Simulation summary

## sodium antimonate/BiGaO3 heterojunction, pseudomorphic on LaGaO3(001)
a dielectric-dependent hybrid + spin-orbit coupling results
valence band offset (NaSbO3 relative to BiGaO3): -1.70 eV
theoretical bandgap of NaSbO3: 3.39 eV
theoretical bandgap of BiGaO3: 3.23 eV